| crystal | space group | method | minimum Si–O interatomic distance [Å] | minimum Mg–O interatomic distance [Å] |
|---|---|---|---|---|
| magnesium metasilicate (MgSiO3) | Pna2_1 | r²SCAN | 1.59 | 1.98 |